orthorhombic GaCdCuS₃ (C222₁, No. 20) by r2SCAN+rVV10 → volume 20.4 A^3/atom
hexagonal GaCuHf (P6₃mc, No. 186) by MS2 → net spin moment 0.00 μ_B/atom